a (010)-oriented monoclinic PtSc2Sn surface (P21/m) (8.8 Å thick film) was studied in HSE06 hybrid DFT, where its work function equals 3.75 eV. Within optB86b-vdW, a neutral vacant Na site (site 3 of 3) in trigonal Na2O3S (P-3) (vs. pure elements, 36 atoms/cell) (remark: doubtful: it includes the strain energy of another functional's geometry) is found to have a defect formation energy of 3.90 eV.